Simulation summary

When nevskite (BiSe) is calculated with HSE, the theoretical E_g (with SOC) is 0.00 eV.
When B2 IrGa is calculated with r²SCAN, the theoretical E_g (with SOC) is 0.00 eV.
When triclinic Ca4AlTi3Si4O19F [P-1] is calculated with HSE, the theoretical E_g (with SOC) is 4.76 eV.
When orthorhombic ScTi2Sb [Cmcm] is calculated with r²SCAN, the theoretical E_g (with SOC) is 0.00 eV.